Computed values

crystal & system & method & remark & result \\
\hline
a-Si3N4 with NH2 and NH (reconstructed) + 0.9 HF nm⁻² & recoil ejection of SiF from the surface, one trajectory at 0 K in a 1.16 nm² cell, SiF recoiling as a unit along the outward normal with 17.08 eV, with 3 Si-N bonds to the surface and Si 2.60 Å under the highest atom, departing fragment: kicked atoms with clinging ligands, less any broken away & r²SCAN molecular dynamics & a learned potential made the glass & sum of the atomic-sphere magnetic moments of the departing fragment at 6.48 fs 0.00 Bohr magnetons; sum of the atomic-sphere magnetic moments of the departing fragment at 13.16 fs 0.00 Bohr magnetons; sum of the atomic-sphere magnetic moments of the departing fragment at 21.65 fs 0.00 Bohr magnetons; sum of the atomic-sphere magnetic moments of the departing fragment at 33.05 fs 0.00 Bohr magnetons; sum of the atomic-sphere magnetic moments of the departing fragment at 49.48 fs 0.00 Bohr magnetons; sum of the atomic-sphere magnetic moments of the departing fragment at 67.75 fs 0.00 Bohr magnetons \\
hydroxylated monoclinic HfO2(001), with 7.6 bridging OH per nm², then modified (OH replaced by F: 0.9 per nm²) & recoil ejection of HfF from the surface, Hf at z_top − 1.75 Å (z_top = highest atom), HfF kicked as one unit along the outward normal with its shared ligands, bonded to the surface via 5 Hf-O and 1 F-Hf, A = 1.06 nm², T = 0 K, 17.99 eV recoil, single trajectory, fragment = kicked atoms + ligands that went with them − any that came off & r²SCAN molecular dynamics & may be off, as the trajectory didn't conserve energy well & sum of the atomic-sphere magnetic moments of the departing fragment at 13.3 fs 0.00 Bohr magnetons; sum of the atomic-sphere magnetic moments of the departing fragment at 26.8 fs 0.00 Bohr magnetons; sum of the atomic-sphere magnetic moments of the departing fragment at 41.8 fs 0.00 Bohr magnetons; sum of the atomic-sphere magnetic moments of the departing fragment at 58.3 fs 0.00 Bohr magnetons; sum of the atomic-sphere magnetic moments of the departing fragment at 79.3 fs 0.00 Bohr magnetons; sum of the atomic-sphere magnetic moments of the departing fragment at 104.8 fs 0.00 Bohr magnetons \\
hydrogen-terminated Si0.5Ge0.5 (100)-(2×1) with singly capped dimer atoms, modified by adding 4.9 × 10¹⁴ cm⁻² of HF & recoil ejection of SiF3 from the surface, kick along the outward normal to the group SiF3 as a whole, which has 1 Si-Ge bond to the surface and whose Si lies 1.44 Å below the highest atom, 1.22 nm² cell at 0 K, one trajectory after a recoil of 4.797 eV, the departing fragment being the kicked atoms with any ligands that hung on them, less any that have broken away & r²SCAN molecular dynamics & may be off, as the trajectory didn't conserve energy well & sum of the atomic-sphere magnetic moments of the departing fragment at 170.8 fs 0.00 Bohr magnetons; sum of the atomic-sphere magnetic moments of the departing fragment at 227.8 fs 0.00 Bohr magnetons \\
fluorinated α-Al2O3(0001), with 15.3 bridging F per nm², then modified (O replaced by 2 F: 2.2 per nm²) & recoil ejection of AlF from the surface, one trajectory at 0 K in a 1.37 nm² cell, AlF recoiling as a unit along the outward normal with 13.36 eV, with 4 Al-F bonds to the surface and Al 1.34 Å under the highest atom, departing fragment: kicked atoms with clinging ligands, less any broken away & r²SCAN molecular dynamics & - & sum of the atomic-sphere magnetic moments of the departing fragment at 7.25 fs 0.00 Bohr magnetons; sum of the atomic-sphere magnetic moments of the departing fragment at 14.82 fs 0.00 Bohr magnetons; sum of the atomic-sphere magnetic moments of the departing fragment at 23.25 fs 0.00 Bohr magnetons; sum of the atomic-sphere magnetic moments of the departing fragment at 35.69 fs 0.00 Bohr magnetons; sum of the atomic-sphere magnetic moments of the departing fragment at 48.05 fs 0.00 Bohr magnetons; sum of the atomic-sphere magnetic moments of the departing fragment at 61.67 fs 0.00 Bohr magnetons \\
initially bare MgO(100), then modified (O replaced by 2 F: 8.5 per nm²) & recoil ejection of MgF4 from the surface, kick along the outward normal to the group MgF4 as a whole with ligands that it shared with its neighbours, which has 1 Mg-O and 6 F-Mg bonds to the surface and whose Mg is outermost, 1.41 nm² cell at 0 K, one trajectory after a recoil of 11.25 eV, the departing fragment being the kicked atoms with any ligands that hung on them, less any that have broken away & r²SCAN molecular dynamics & - & sum of the atomic-sphere magnetic moments of the departing fragment at 191.76 fs 0.00 Bohr magnetons \\